DFT results

Within r2SCAN, MoAu3 in Pmmn (remark: doubtful) is found to have an optical reflectivity at a wavelength of 589 nm of 50.34 %, an index of refraction n for 589 nm light of 3.471, an Im(ñ) at 589 nm of 2.823, an index of refraction n for 193 nm light of 1.441 and an Im(ñ) at 193 nm of 2.202.
Within r2SCAN, Co3In2B2 in Cmmm is found to have a magnetic moment per atom of 0.42 μB/atom.
Within LDA, CI3F3Si in C2/m (under 1.5 GPa) is found to have an electron band mass of 1.01 m_0.
KInMo2O8 in P-3m1 (keeping the RbInMo2O8 lattice) was studied in HSE06, where its mean NN distance equals 1.891 Å and its avg. NN distance at the K site (20 neighbors) equals 3.522 Å.
Within r2SCAN, Cs2KGaF6 in Fm-3m (uniaxial strain ε = +3% along [001]) is found to have a strain energy E_s of 2.385 meV per atom and a uniaxial stress (tension positive) of 1.732 GPa.
Within SCAN, Ti3Co4Al in P4/mmm (remark: doubtful: it includes the strain energy of another functional's geometry) is found to have a formation energy per atom of -0.61 eV atom⁻¹.
PbCd4S5 in I4/mmm was studied in PET-MAD-S 1.6 (machine-learned potential), where its V/N equals 21.5 Å³ per atom.
Within HSE06, Na2Li4UO6 in P-3m1 is found to have a V/N of 13.2 Å³ per atom.
GeSiO4 in Cmmm (keeping the SnSiO4 lattice) was studied in PBEsol, where its Debye temperature from elastic constants equals 731.4 K.
Within r2SCAN+rVV10, C12H14Cl2N2O8 in P-1 (under 3 GPa) is found to have a theoretical band gap of 3.70 eV.
Within PBEsol, VRu2WN4 in P3m1 is found to have a V/N of 9.5 Å³ per atom.
TiIrCuAl5 in P3m1 was studied in PBEsol, where its V/N equals 15.3 Å³ per atom.
La2ScInO6 in C2/m was studied in PBEsol (remark: doubtful), where its harmonic average of the effective mass of holes over crystal directions equals 1.859 m_0.
Within rev-vdW-DF2, HfTaSnS6 in P3m1 is found to have a D(E) averaged from about 0.2 eV below to about 0.2 eV above E_F of 0.270 states/eV per atom.
Within PBEsol, Ag2CuIn2 in I4mm is found to have a D(E) averaged from about 0.2 eV below to about 0.2 eV above E_F of 0.279 states/eV per atom.
Cr2TaWN4 in P3m1 was studied in PBEsol, where its unit-cell parameter a equals 3.125 Å, its c lattice constant equals 10.38 Å, its density equals 9.928 g cm⁻³ and its mean NN distance equals 1.907 Å.
Ca3Mn2N4 in C2/m (spins ferromagnetic) was studied in vdW-DF-cx (remark: doubtful: it includes the strain energy of another functional's geometry), where its formation energy per atom equals -0.91 eV atom⁻¹.
Within r2SCAN, YInOSe2 in P4/nmm (remark: doubtful) is found to have an electron band mass of 0.23 m_0.
ZnMoN2 in P63mc was studied in BLYP, where its V/N equals 11.2 Å³ per atom.
TaV2C2 in P63/mmc was studied in PET-OMat-S (machine-learned potential), where its V/N equals 11.7 Å³ per atom.
Within B3PW91, K4InBrCl4 in Cm is found to have a theoretical band gap of 4.53 eV.
Within PBEsol, TaWTi3C5 in R3m is found to have a D(E) averaged from about 0.2 eV below to about 0.2 eV above E_F of 0.309 states/eV per atom.
Within rev-vdW-DF2, Mo2S2SeTe in P3m1 ((0001) biaxial strain, ε = -2%) (remark: without LO-TO splitting) is found to have a highest Γ-point phonon frequency of 429 1/cm.
MgIrSn2 in Cmcm was studied in r2SCAN, where its formation energy per atom equals -0.36 eV atom⁻¹.